First-principles data

BaPb4S5 in Immm / HSE06 hybrid DFT / average volume per atom 28 Å3/atom
LaWB4 in Cmmm / PET-OMat-S (machine-learned potential) / average volume per atom 12 Å3/atom